Simulation summary

Calculations on a Ga atom (bonded to 6 O; to 5 O without the defect; 3.26 Å from the defect) at an O vacancy (charge +2; the missing O was bonded to 2 Ga and 1 Zn; nearest metals Zn at 1.6 Å, Ga at 2.2 Å, Ga at 2.6 Å, Zn at 3.2 Å and Ga at 3.3 Å) in amorphous gallium-zinc oxide (1:1 Ga:Zn) with HSE06 on r²SCAN geometries (remark: such values missed their lab check; a learned potential made the glass; includes a lasting rearrangement of the glass) yield a quadrupole coupling C_Q of ⁷¹Ga of 21.4 MHz. Calculations on a Ga atom (bonded to 4 O; 3.24 Å from the defect) at interstitial H (charge -1; as a hydroxyl; nearest metals Ga at 2.5 Å, Ga at 2.5 Å, Ga at 2.7 Å, Ga at 2.9 Å and Zn at 2.9 Å) in amorphous 1:4:1 indium-gallium-zinc oxide with HSE06 on r²SCAN geometries (remark: such values missed their lab check; a learned potential made the glass; metals trap two of the electrons, and in HSE06 such forms are almost never as stable as charge +1; includes a lasting rearrangement of the glass) yield a quadrupole coupling C_Q of ⁷¹Ga of 20.5 MHz.